Calculated properties

## NbFe8Al3 [P3m1]
r²SCAN results
n(Nb 4d) per atom summed over filled states: 4.4
occupied Nb 4d band center relative to the Fermi level: -2.63 eV
n(Fe 3d) per atom summed over filled states: 6.8
occupied Fe 3d band center relative to the Fermi level: -2.46 eV
n(Al 3p) per atom summed over filled states: 2.5
occupied Al 3p band center relative to the Fermi level: -3.81 eV

## ScCrRu2C [P4/mmm]
r²SCAN results
n(Sc 3d) per atom summed over filled states: 1.7
occupied Sc 3d band center relative to the Fermi level: -2.10 eV
n(Cr 3d) per atom summed over filled states: 4.9
occupied Cr 3d band center relative to the Fermi level: -2.22 eV
n(Ru 4d) per atom summed over filled states: 7.2
occupied Ru 4d band center relative to the Fermi level: -2.45 eV

## Pd8AuBi2 [Imm2]
r²SCAN results
n(Pd 4d) per atom summed over filled states: 9.4
occupied Pd 4d band center relative to the Fermi level: -2.52 eV
n(Au 5d) per atom summed over filled states: 9.7
occupied Au 5d band center relative to the Fermi level: -3.70 eV
n(Bi 6s) per atom summed over filled states: 1.7
occupied Bi 6s band center relative to the Fermi level: -11.42 eV

## LaPt2GeSb [P21/m]
r²SCAN results
n(Ge 4s) per atom summed over filled states: 1.4
occupied Ge 4s band center relative to the Fermi level: -9.12 eV
n(Ge 4p) per atom summed over filled states: 2.8
occupied Ge 4p band center relative to the Fermi level: -3.63 eV
n(Sb 5s) per atom summed over filled states: 1.5
occupied Sb 5s band center relative to the Fermi level: -10.32 eV

## HfTi4Se8 [R-3m]
r²SCAN results
n(Hf 5d) per atom summed over filled states: 2.9
n(Ti 3d) per atom summed over filled states: 2.8
occupied Ti 3d band center relative to the Fermi level: -2.74 eV
n(Se 4p) per atom summed over filled states: 4.6
occupied Se 4p band center relative to the Fermi level: -3.74 eV

## BaFe2AmO5 [P4/mmm]
r2SCAN+U results
n(Ba 5p) per atom summed over filled states: 5.9
occupied Ba 5p band center relative to the Fermi level: -13.20 eV
n(Fe 3d) per atom summed over filled states: 5.9
occupied Fe 3d band center relative to the Fermi level: -6.18 eV
n(Am 6d) per atom summed over filled states: 1.3
occupied Am 6d band center relative to the Fermi level: -5.13 eV

## PdAsS [Pmn21]
r²SCAN results
n(S 3p) per atom summed over filled states: 4.5
occupied S 3p band center relative to the Fermi level: -4.26 eV

## Na2Fe(SO4)2·2H2O [P21/c]
r2SCAN+U results
n(O 2p) per atom summed over filled states: 5.0
barycentre of the filled part of the O 2p band referenced to the valence band edge Ev: -4.63 eV

## Tl3Y3HfTe8 [R-3m]
r2SCAN+rVV10 results
n(Tl 6s) per atom summed over filled states: 1.9
barycentre of the filled part of the Tl 6s band referenced to the valence band edge Ev: -5.31 eV
n(Tl 6p) per atom summed over filled states: 1.0
n(Y 4d) per atom summed over filled states: 1.9
n(Hf 5d) per atom summed over filled states: 2.6
n(Te 5s) per atom summed over filled states: 1.7

## Zr2Ir3Al [P63/mmc]
r²SCAN results
n(Zr 4d) per atom summed over filled states: 3.0
occupied Zr 4d band center relative to the Fermi level: -2.88 eV
n(Ir 5d) per atom summed over filled states: 8.0
occupied Ir 5d band center relative to the Fermi level: -3.39 eV
n(Al 3p) per atom summed over filled states: 2.3
occupied Al 3p band center relative to the Fermi level: -4.12 eV

## RbNaNpCl5 [C2/c]
r2SCAN+U results
n(Rb 4p) per atom summed over filled states: 6.0
barycentre of the filled part of the Rb 4p band referenced to the valence band edge Ev: -10.57 eV
n(Np 6d) per atom summed over filled states: 1.6
n(Np 5f) per atom summed over filled states: 4.2
barycentre of the filled part of the Np 5f band referenced to the valence band edge Ev: -0.35 eV
n(Cl 3p) per atom summed over filled states: 5.5

## Sr6CaSn(BO3)6 [R-3]
r²SCAN results
n(Sn 5s) per atom summed over filled states: 0.6
barycentre of the filled part of the Sn 5s band referenced to the valence band edge Ev: -7.65 eV
n(Sn 5p) per atom summed over filled states: 1.0
barycentre of the filled part of the Sn 5p band referenced to the valence band edge Ev: -5.16 eV
n(B 2p) per atom summed over filled states: 1.1
barycentre of the filled part of the B 2p band referenced to the valence band edge Ev: -3.96 eV

## SmPdSn [Pnma]
r²SCAN results
n(Sn 5p) per atom summed over filled states: 3.0
occupied Sn 5p band center relative to the Fermi level: -2.42 eV

## NiSbAs [Pmn21]
r²SCAN results
n(Ni 3d) per atom summed over filled states: 8.8
occupied Ni 3d band center relative to the Fermi level: -2.66 eV
n(Sb 5s) per atom summed over filled states: 1.7
occupied Sb 5s band center relative to the Fermi level: -9.54 eV
n(Sb 5p) per atom summed over filled states: 3.2
occupied Sb 5p band center relative to the Fermi level: -3.62 eV

## C18H10BF2N3 [P-1]
r2SCAN+rVV10 results
n(N 2p) per atom summed over filled states: 3.4
barycentre of the filled part of the N 2p band referenced to the valence band edge Ev: -5.12 eV
n(F 2p) per atom summed over filled states: 5.5
barycentre of the filled part of the F 2p band referenced to the valence band edge Ev: -5.35 eV

## ZrSnSe3S [Pmn21]
r2SCAN+rVV10 results
n(S 3p) per atom summed over filled states: 4.6
barycentre of the filled part of the S 3p band referenced to the valence band edge Ev: -2.38 eV

## Zr2Cu2GeSiP2 [P-4m2]
r²SCAN results
n(Ge 4p) per atom summed over filled states: 2.8
occupied Ge 4p band center relative to the Fermi level: -3.99 eV
n(Si 3p) per atom summed over filled states: 2.7
occupied Si 3p band center relative to the Fermi level: -3.92 eV
n(P 3p) per atom summed over filled states: 4.0
occupied P 3p band center relative to the Fermi level: -4.53 eV

## LaRuGe2Si [I4mm]
r²SCAN results
n(La 5d) per atom summed over filled states: 2.2
occupied La 5d band center relative to the Fermi level: -2.89 eV
n(La 4f) per atom summed over filled states: 0.2
occupied La 4f band center relative to the Fermi level: -1.76 eV
n(Ru 4d) per atom summed over filled states: 7.5
occupied Ru 4d band center relative to the Fermi level: -2.46 eV

## Ca2ZnAl2 [C2/m]
r²SCAN results
n(Zn 3d) per atom summed over filled states: 10
occupied Zn 3d band center relative to the Fermi level: -7.32 eV
n(Al 3p) per atom summed over filled states: 3.1
occupied Al 3p band center relative to the Fermi level: -1.76 eV

## Sc4RhAl3 [P4/mmm]
r²SCAN results
n(Sc 3d) per atom summed over filled states: 1.9
occupied Sc 3d band center relative to the Fermi level: -2.04 eV
n(Rh 4d) per atom summed over filled states: 8.4
occupied Rh 4d band center relative to the Fermi level: -2.86 eV
n(Al 3p) per atom summed over filled states: 2.4
occupied Al 3p band center relative to the Fermi level: -2.65 eV

## Y5Ag2Ga2 [Cmce]
r²SCAN results
n(Y 4d) per atom summed over filled states: 2.0
occupied Y 4d band center relative to the Fermi level: -1.54 eV
n(Ag 4d) per atom summed over filled states: 9.7
occupied Ag 4d band center relative to the Fermi level: -5.15 eV
n(Ga 4s) per atom summed over filled states: 1.1
occupied Ga 4s band center relative to the Fermi level: -6.23 eV

## Sr2PdInO6 [P21/c]
r²SCAN results
n(O 2p) per atom summed over filled states: 5.0
occupied O 2p band center relative to the Fermi level: -1.90 eV

## C12H6N18ORb2 [C2/c]
r2SCAN+rVV10 results
n(N 2p) per atom summed over filled states: 3.6
barycentre of the filled part of the N 2p band referenced to the valence band edge Ev: -3.53 eV
n(H 1s) per atom summed over filled states: 0.4
barycentre of the filled part of the H 1s band referenced to the valence band edge Ev: -7.79 eV

## SrCaPdAg [Amm2]
r²SCAN results
n(Pd 4d) per atom summed over filled states: 9.7
occupied Pd 4d band center relative to the Fermi level: -2.56 eV
n(Ag 4d) per atom summed over filled states: 9.9
occupied Ag 4d band center relative to the Fermi level: -5.20 eV

## MnPd6Ga5 [Cmmm]
r²SCAN results
n(Ga 4p) per atom summed over filled states: 2.2
occupied Ga 4p band center relative to the Fermi level: -4.16 eV

## MnFe3 [I4/mmm]
r²SCAN results
n(Mn 3d) per atom summed over filled states: 5.8
occupied Mn 3d band center relative to the Fermi level: -2.11 eV
n(Fe 3d) per atom summed over filled states: 6.7
occupied Fe 3d band center relative to the Fermi level: -2.44 eV

## K2FeC4O4 [Fddd]
r²SCAN results
n(K 3p) per atom summed over filled states: 6.0
barycentre of the filled part of the K 3p band referenced to the valence band edge Ev: -13.46 eV
n(Fe 3d) per atom summed over filled states: 6.9
barycentre of the filled part of the Fe 3d band referenced to the valence band edge Ev: -1.72 eV
n(C 2p) per atom summed over filled states: 2.3
barycentre of the filled part of the C 2p band referenced to the valence band edge Ev: -5.13 eV

## Ni2CoO2(BO3) [Pbam]
r2SCAN+U results
n(O 2p) per atom summed over filled states: 5.1
barycentre of the filled part of the O 2p band referenced to the valence band edge Ev: -4.14 eV

## ZrFeIn5 [P4/mmm]
r²SCAN results
n(In 5p) per atom summed over filled states: 2.1
occupied In 5p band center relative to the Fermi level: -3.80 eV

## AgGaGeO4 [I-4]
r²SCAN results
n(Ag 4d) per atom summed over filled states: 9.9
barycentre of the filled part of the Ag 4d band referenced to the valence band edge Ev: -1.31 eV
n(Ga 4s) per atom summed over filled states: 0.5
barycentre of the filled part of the Ga 4s band referenced to the valence band edge Ev: -6.87 eV
n(Ga 4p) per atom summed over filled states: 0.8
barycentre of the filled part of the Ga 4p band referenced to the valence band edge Ev: -4.41 eV

## Pd8Zn2As [Immm]
r²SCAN results
n(Pd 4d) per atom summed over filled states: 9.4
occupied Pd 4d band center relative to the Fermi level: -2.71 eV
n(Zn 3d) per atom summed over filled states: 10
occupied Zn 3d band center relative to the Fermi level: -6.98 eV
n(As 4s) per atom summed over filled states: 1.6
occupied As 4s band center relative to the Fermi level: -12.18 eV

## Sc2W4Ga3C3 [C2/c]
r²SCAN results
n(Ga 4p) per atom summed over filled states: 2.4
occupied Ga 4p band center relative to the Fermi level: -3.80 eV
n(C 2p) per atom summed over filled states: 3.2
occupied C 2p band center relative to the Fermi level: -5.30 eV